DFT results

- AlCuTeO₆(101) [P4₂nm], outermost layer O, subsurface Al, from the bulk band edges: r²SCAN electron affinity χ 6.4 eV
- La2Mn2O3Se2 [I4/mmm], (001) surface, ending in half a plane of Se over Mn2O, from the bulk band edges: HSE06 electron affinity χ 3.6 eV
- ordered Cd₀.₅Zn₀.₅Te₀.₂₅Se₀.₇₅(301̄) [C2], outermost layer Cd₂Zn₂TeSe₃, subsurface Cd₂Zn₂TeSe₃, from the bulk band edges: HSE06 electron affinity χ 4.3 eV
- NaCaBe2(BO3)2F [Cc], (010) surface, ending in Be2O (out of Be2B2O2) over F, O, O, B2O (out of Be2B2O2) and O, from the bulk band edges: r²SCAN electron affinity χ 1.2 eV
- FeTeO₃F(011) [P2₁/c], outermost layer F, subsurface F and TeO, from the bulk band edges: HSE06 electron affinity χ 5.1 eV
- ordered BaTe₀.₂Se₀.₈(010) [Immm], outermost layer Ba₅TeSe₄, subsurface Ba₅TeSe₄, from the bulk band edges: HSE06 electron affinity χ 2.2 eV
- Nb₂Ca₄O₉(101̄) [P2₁/c], outermost layer O, subsurface CaO₂, from the bulk band edges: r²SCAN electron affinity χ 3.1 eV
- AlTaO4 [C2/m], (40-1) surface, ending in 2 O over Ta, from the bulk band edges: r²SCAN electron affinity χ 3.1 eV
- BaVAs2O8 [P21/c], (100) surface, ending in O over O, O and BaAs, from the bulk band edges: HSE06 electron affinity χ 4.0 eV
- MoF3 [R-3c], (0001) surface, ending in half a plane of F over Mo, from the bulk band edges: r2SCAN+U electron affinity χ 3.5 eV
- α-Cr₂BaO₇(010), outermost layer 2 O, subsurface 2 O and Cr₂O₂, from the bulk band edges: HSE06 electron affinity χ 5.3 eV
- TiVF6 [Fm-3m], (110) surface, ending in 2 F over TiVF2, from the bulk band edges: r2SCAN+U electron affinity χ 4.7 eV
- cubic TiPbO₃(210) [Pm3̄m], outermost layer half a plane of PbO, subsurface TiO₂, from the bulk band edges: r²SCAN electron affinity χ 3.6 eV
- CoAuF6 [P-1], (010) surface, ending in F over F and F, from the bulk band edges: HSE06 electron affinity χ 7.0 eV
- Cu2HgSiSeS3 [Cm], (010) surface, ending in Cu over S, from the bulk band edges: r²SCAN electron affinity χ 5.0 eV
- La3CrN5 [I4/mcm], (101) surface, ending in half a plane of N over N and La, from the bulk band edges: HSE06 electron affinity χ 2.9 eV
- Ba2YGaTe5 [Cmc21], (010) surface, ending in YTe over Te, from the bulk band edges: HSE06 electron affinity χ 4.2 eV
- CrMg₅S₆(131) [C2/m], outermost layer CrMg5S6, subsurface CrMg5S6, from the bulk band edges: HSE06 electron affinity χ 2.4 eV
- PdK₂Cl₄(110) [P4/mmm], outermost layer half a plane of K, subsurface Cl, from the bulk band edges: HSE06 electron affinity χ 2.7 eV
- CsN₃O₄(110) [Pca2₁], outermost layer NO, subsurface O, half a plane of N₄O₂ and Cs, from the bulk band edges: HSE06 electron affinity χ 3.7 eV
- Ge₇Si₂₅(010) [P1], outermost layer Ge₂Si₆, subsurface Ge₂Si₆ and GeSi₇, from the bulk band edges: HSE06 electron affinity χ 4.1 eV
- GaO(010) [Imm2], outermost layer half a plane of O, subsurface Ga, from the bulk band edges: r²SCAN electron affinity χ 5.0 eV
- cubic Zn₃N₂(110), outermost layer Zn, subsurface Zn₂N, from the bulk band edges: HSE06 electron affinity χ 3.7 eV
- Nb₂O₂F₃(100) [C2/c], outermost layer half a plane of F, subsurface F and Nb, from the bulk band edges: HSE06 electron affinity χ 5.0 eV